First-principles data

When Mg4In2N in I41/amd is calculated with r2SCAN+rVV10, the mean atomic volume is 18.0 Å³ per atom.

We ran r2SCAN on the (221) facet of cubic TiAl$_{3}$ and found that its electron work function is 4.25 eV.

We ran phonons alone in r2SCAN, at 300 K on BaLaRh4 in F-43m and found that its electron MFP at 300 K (r²SCAN, incl. SOC correction if any) is 4.3 nm and its intrinsic (phonon-limited) resistivity ρ at 300 K is 36.86 micro-ohm cm.

When MgScO(BO3) in Pnma is calculated with r2SCAN, the formation energy is -3.22 eV per atom.

When manganese scandium oxide (Mn$_{2}$ScO$_{6}$) in P$\bar{3}$1m is calculated with r2SCAN (remark: without scattering by electrons or spins; metallic, and in good metals electrons carry most of the heat; the lattice part leaves out scattering by electrons, so may be too high), the lattice thermal conductivity along the a axis at 300 K from the Boltzmann transport equation with r2SCAN is 11.51 W/m·K, the κ$_{lat}$,b (300 K, BTE, r2SCAN) is 11.51 W/m·K, the c-axis κ$_{lat}$ at 300 K from first-principles Boltzmann transport (r²SCAN) is 7.05 W/m·K, the average lattice thermal conductivity κ$_{L}$ at 300 K without isotope scattering (Boltzmann transport equation, r2SCAN) is 10.03 W/m·K and the r2SCAN-BTE phonon thermal conductivity at 300 K, maximised over all directions is 11.51 W/m·K.

When iron gallium silicide (Fe$_{5}$Ga$_{2}$Si) in I4/mmm (j: 0.3, double counting: fixed, bands: r2scan, kelvin: 600) is calculated with r2SCAN+DMFT at 600 K with J = 0.3 eV and a fixed double counting, the resistivity change with the assumed scattering rate scaled by 0.1 is 59 %.

When yttrium rhodium boride (Y$_{2}$Rh$_{9}$B$_{6}$) in P6/mmm is calculated with r2SCAN, the incompressibility is 220 GPa.

We ran r2SCAN+rVV10, with independent particles on bismuth indium telluride (BiIn$_{2}$Te$_{3}$) in Immm and found that its thin-film extinction coefficient (k) at λ = 193 nm is 1.62 and its optical constant n of the film at a wavelength of 193 nm is 1.35.

We ran Meep, on r2SCAN with the gap of HSE06 on indium aluminum nitride (InAl$_{3}$N$_{4}$) in Cm and found that its metalens zone efficiency at 532 nm is 36.9 %.

When sodium tantalum nitride (NaTaN$_{2}$) in Cm is calculated with HSE06, the theoretical bandgap is 2.40 eV.

We ran HSE06 on rutile PdF2 in P42/mnm and found that its theoretical minimum vertical gap between the valence and conduction bands is 3.20 eV, its D$_{calc}$ is 5.62 g cm⁻³ and its E$_{compound}$ − E$_{competing}$ phases is -168 meV per atom. When PdF2 (P42/mnm) is measured, the density is 5.8 g/cm³ (tetragonal).

When the (010) facet of orthorhombic MgGeN$_{2}$ is calculated with PBEsol, the surface energy per unit area is 1.80 J m⁻².

We ran r2SCAN on scandium nitride (Sc$_{6}$N$_{5}$) in C2/m and found that its line resistivity at 8 nm linewidth and 300 K (square cross-section, r2SCAN with any spin-orbit coupling correction) is 44.3 micro-ohm cm, its Drude relaxation time at 300 K (r2SCAN, with any spin-orbit correction) is 27.8 fs, its r2SCAN Ziman electron-phonon resistivity at 77 K, SOC-corrected where applicable is 0.55 micro-ohm cm, its Drude plasma frequency from r2SCAN, SOC-corrected where applicable is 3.03 eV, its temperature coefficient of the phonon-limited resistivity at 300 K is 0.520 % per K and its ratio of worst-direction to best-direction resistivity in r2SCAN, after any SOC correction is 1.30.

When strontium lanthanum oxide (Sr$_{2}$La$_{2}$O$_{5}$) in Cmcm is calculated with HSE06, the theoretical minimum vertical gap between the valence and conduction bands is 4.58 eV.

When intermetallic GdIn$_{3}$ in Pm$\bar{3}$m is calculated with phonons alone in PBEsol, with the spins held in order, at 300 K, the intrinsic (phonon-limited) resistivity ρ at 300 K is 14.17 micro-ohm cm.

We ran r2SCAN on copper chromium sulfide (CuCr$_{2}$S$_{4}$) in Fd$\bar{3}$m and found that its incompressibility is 97 GPa.

We ran Boltzmann equation in r2SCAN on calcium gadolinium telluride (CaGd$_{2}$Te$_{4}$) in P2/m (remark: without scattering by spins) and found that its κ$_{L}$ anisotropy (max/min) at 300 K from the r²SCAN phonon BTE is 2.19, its κ$_{lat}$ along the lowest-conductivity axis (T = 300 K, r²SCAN) is 1.60 W/m·K and its average lattice thermal conductivity at 300 K from the Boltzmann transport equation with r2SCAN is 2.64 W/m·K.

When gamma-Ca2SiO4 in Pnma is calculated with phonons at Γ and the response to a field (r2SCAN), the zero-frequency dielectric constant ε(0) given to AMSET is 7.6 and the polar phonon effective energy ħω_eff is 64 meV.

We ran r2SCAN on Ca$_{2}$Si$_{5}$N$_{8}$ in Cc and found that its D$_{calc}$ is 3.07 g cm⁻³, its E$_{compound}$ − E$_{competing}$ phases is -38 meV per atom and its energy of cohesion is 5.80 eV per atom.

When Ba$_{3}$P$_{6}$O$_{6}$N$_{8}$ in P$\bar{3}$ is calculated with DD-RSH-CAM with spin-orbit coupling, the theoretical bandgap is 7.43 eV.

We ran r2SCAN on MnSc2Se4 in Fd-3m and found that its formation energy is -1.68 eV per atom.

We ran r2SCAN on the (10$\bar{4}$) facet of scandium cobalt hydride (Sc$_{6}$Co$_{2}$H) in P2$_{1}$/c (nonmagnetic calculation) and found that its electron work function is 3.52 eV.

We ran r2SCAN on MgPo in F$\bar{4}$3m and found that its mean atomic volume is 37.0 Å³ per atom.

We ran r2SCAN on Rb2TeF7 in C2/c and found that its D$_{calc}$ is 4.18 g cm⁻³, its E$_{compound}$ − E$_{competing}$ phases is 43 meV per atom and its energy of cohesion is 3.50 eV per atom.